Calculated properties

Cr$_{3}$CuTa$_{2}$ [P6$_{3}$/mmc] | r2SCAN meta-GGA | enthalpy of formation: 0.1 eV atom⁻¹
Heusler ErCu2In | r2SCAN meta-GGA | enthalpy of formation: -0.4 eV atom⁻¹
GeO$_{4}$Po [I4$_{1}$/amd] | r2SCAN meta-GGA | enthalpy of formation: -1.4 eV atom⁻¹
C$_{11}$H$_{7}$AuIN [P$\bar{1}$] | r2SCAN+rVV10 | enthalpy of formation: 0.1 eV atom⁻¹